Simulation summary

We ran DFT (PBEsol) on Ni5Pt3CoFe3 [Pmm2] and found that its distance from iron to the furthest atom in its first coordination sphere is 2.572 angstrom.

We ran DFT (PBE) on BiSnBaNaO6 [F-43m] and found that its ρ is 6.539 g/cm3, its nearest-neighbor distance averaged over all atoms is 2.261 angstrom, its length of lattice vector a is 8.402 angstrom and its mean Sn-site bond distance (CN = 6) is 2.078 angstrom.

When Mo3WS6Se2 [P3m1] is calculated with r²SCAN+rVV10, the computed minimum direct band gap is 0.949 eV.

We ran DFT-LDA on Hf2TiS6 [C2/m] (+2% biaxial strain in the (001) plane) and found that its atomic volume is 20.2 Å3/atom.

When Zr2BiNaO6 [P4mm] is calculated with DFT (r2SCAN), the enthalpy of formation is -2.81 eV/atom.

When WAg [Pmma] is calculated with DFT (r2SCAN), the enthalpy of formation is 0.73 eV/atom.

When PbTiBa2O6 [P4/mmm] (under 10 GPa) is calculated with DFT (PBE), the length of lattice vector a is 4.102 angstrom, the unit-cell parameter c is 8.150 angstrom, the ρ is 7.578 g/cm3, the nearest-neighbor distance averaged over all atoms is 2.158 angstrom, the shortest Ti–neighbor distance in the first coordination shell is 1.897 angstrom and the distance from titanium to the furthest atom in its first coordination sphere is 2.051 angstrom.

We ran PW91 on zinc blende CdTe (under uniaxial strain of +1.6% in the [001] direction, other dimensions fixed) and found that its energy difference ΔE with respect to the unstrained lattice is 1.436 meV/atom and its uniaxial normal stress (compression negative) is 0.759 GPa.

When an ultrathin sheet of ordered W0.5Mo0.5Te2 is calculated with HSE06@PBE, the IP is 4.87 eV.

When TiSiC2 [P3m1] is calculated with SCAN (remark: doubtful: it includes the strain energy of another functional's geometry), the enthalpy of formation is -0.26 eV/atom.

We ran DFT (PBE) on pyrite PtP2 and found that its Hill-averaged Poisson ratio is 0.227, its longitudinal sound speed in the polycrystalline material is 6.096 km s⁻¹, its polycrystalline transverse sound velocity is 3.623 km s⁻¹ and its Debye temperature (elastic) is 475.6 K.

When Al4P3N [Amm2] is calculated with DFT-LDA (remark: doubtful), the Voigt–Reuss–Hill shear modulus is 52.31 GPa, the VRH Young's modulus is 133.6 GPa, the Hill-averaged Poisson ratio is 0.277, the theoretical Vickers hardness (Hv, empirical model) is 7.899 GPa, the longitudinal sound speed in the polycrystalline material is 8.060 km s⁻¹ and the polycrystalline transverse sound velocity is 4.480 km s⁻¹.